DFT results

Compound  Case  Functional  Remark  Result
MFM capacitor at V = 0 (film: Pca21 HfO2 (001), both electrodes: Pt (111))  monodomain ferroelectric 8 cation layers thick, fcc Pt strained to be commensurate with it, sharp interfaces, zero of polarization at cubic fluorite  r2SCAN+rVV10  this method missed its lab check; the electrode is strained by up to 6.2%; an electrode reconstructed; includes any change in the interface's bonding  electron barrier with polarization pointing away from the electrode minus that with it pointing toward the electrode -0.54 eV; screening length λ_eff -0.040 Å
conversion of adsorbed CH3CH2I to adsorbed CH3CHI plus adsorbed hydrogen on Ru(0001) covered beforehand by 1.3 COD per nm²  1.59 nm² cell, cod: 1,5-cyclooctadiene  RPBE//rev-vdW-DF2  a lower path, on which other bonds change too, may exist; any barrier to entering the layer is left out; a reactant or product has no intact minimum; further bonds break past the saddle  transition-state energy relative to the gas-phase reactant 0.82 eV